DFT results

cubic perovskite BaFeO3, cesium incorporated on the barium sublattice, on 1 of 8 sublattice sites | DFT-PBEsol (remark: doubtful) | electronic density of states near the Fermi level (within about 0.4 eV) 0.278 states/eV per atom | DOS spin polarization near EF -10.14 %
HfVS2TeSe, atomically thin sheet | DFT-PBEsol | electronic density of states near the Fermi level (within about 0.4 eV) 0.560 states/eV per atom | DOS spin polarization near EF 55.03 % | highest spin moment of any atom 1.068 Bohr magnetons | mixing enthalpy ΔH_mix with respect to HfVS2Te2 and HfVS2Se2 in the same 2D structure 0.944 meV atom⁻¹
Fe-Ir compound FeIr2 [P21/m], neutral interstitial hydrogen, 24-atom simulation cell | vdW-DF-cx | electronic density of states near the Fermi level (within about 0.4 eV) 1.038 states/eV per atom | DOS spin polarization near EF 0.45 % | net μ_spin per cell 0.118 Bohr magnetons | highest spin moment of any atom 2.241 Bohr magnetons
Ag2HgSnSe2Te2 [Fmm2], gallium incorporated on the tin sublattice, on 1 of 4 sublattice sites | DFT-HSE06 | electronic density of states near the Fermi level (within about 0.4 eV) 0.188 states/eV per atom
IrPt11Ag4 [Ama2], far pair | DFT-HSE06 | electronic density of states near the Fermi level (within about 0.4 eV) 0.589 states/eV per atom
Cu-In-Sn compound CuInSn [R-3m], neutral copper vacancy, 24-atom simulation cell | DFT-r2SCAN | electronic density of states near the Fermi level (within about 0.4 eV) 0.377 states/eV per atom
NiGe (nickel monogermanide) [P4/nmm], platinum incorporated on the nickel sublattice, on 1 of 16 sublattice sites | r²SCAN+rVV10 | electronic density of states near the Fermi level (within about 0.4 eV) 0.317 states/eV per atom
In4N3P [P3m1], neutral indium vacancy (site 2 of 4), 32-atom simulation cell | r²SCAN+SOC | electronic density of states near the Fermi level (within about 0.4 eV) 0.240 states/eV per atom
Rh-Pt-Ni-Al compound RhPtNiAl3 [P4mm], zinc incorporated on the aluminum sublattice (next to 5 Al, 4 Ni and 4 Pt), on 1 of 12 sublattice sites | DFT-PBEsol | electronic density of states near the Fermi level (within about 0.4 eV) 0.389 states/eV per atom
Ca2Pt4Al3Si [P-4m2], neutral Ca-on-Pt antisite (site 1 of 3), 30-atom cell | r²SCAN+SOC | electronic density of states near the Fermi level (within about 0.4 eV) 0.437 states/eV per atom
SrFe2PAs [I4mm], lead incorporated on the arsenic sublattice, on 1 of 5 sublattice sites | DFT-PBEsol | electronic density of states near the Fermi level (within about 0.4 eV) 0.704 states/eV per atom
indium sulfide (In3S4) [Cmmm] | DFT-PBEsol | electronic density of states near the Fermi level (within about 0.4 eV) 0.136 states/eV per atom
Ag-Al compound Ag6Al [R-3] | rVV10 | electronic density of states near the Fermi level (within about 0.4 eV) 0.281 states/eV per atom
indium chromium oxide (InCrO2) [R-3m], thallium incorporated on the indium sublattice, on 1 of 7 sublattice sites | DFT-r2SCAN | electronic density of states near the Fermi level (within about 0.4 eV) 0.214 states/eV per atom | DOS spin polarization near EF 62.58 % | net μ_spin per cell 20.47 Bohr magnetons | highest spin moment of any atom 2.865 Bohr magnetons
Ti-V-Ga compound Ti5VGa6 [Immm] | BLYP | electronic density of states near the Fermi level (within about 0.4 eV) 0.683 states/eV per atom
FeNiB [Pmma], neutral Fe vacancy (11-fold site), 36-atom cell | DFT-r2SCAN | electronic density of states near the Fermi level (within about 0.4 eV) 0.587 states/eV per atom | DOS spin polarization near EF -51.70 % | net μ_spin per cell 30.92 Bohr magnetons | highest spin moment of any atom 2.850 Bohr magnetons